DFT results

| crystal | case | theory | remark | result |
|---|---|---|---|---|
| amorphous InGaZnO_x (In/Ga/Zn molar ratio 2/1/3) | O atom (bonded to 2 In and 2 Zn; 3.32 Å from the defect) at an O vacancy (charge +2; the missing O was bonded to 2 In and 1 Zn; nearest metals Zn at 2.1 Å, In at 2.4 Å, In at 2.8 Å, Zn at 3.1 Å and Zn at 3.1 Å) | r2SCAN meta-GGA | not checked against measurements; a learned potential made the glass; includes a lasting rearrangement of the glass; without the cell's charged background, about 0.2 eV higher per unit of positive charge; with the core hole its sign may differ | ΔEB(O 1s, initial state) with respect to the pristine-film O average 0.01 eV; initial-state contribution to the O 1s binding energy shift, referenced to the same atom with no defect present -0.01 eV |
| SiH3CH3(ads) → SiH2CH3(ads) + H(ads) over Si-precovered (14.4 per nm²) Ru/Si-terminated RuSi(110) of the CsCl type | 0.97 nm² cell | harmonic transition-state theory on RPBE//rev-vdW-DF2 | the reactant is unbound in this method, so this means little | log10 of the forward rate constant in s⁻¹ at 200 °C 1.5; log10 of the forward rate constant in s⁻¹ at 300 °C 3.2; log10 of the forward rate constant in s⁻¹ at 400 °C 4.4 |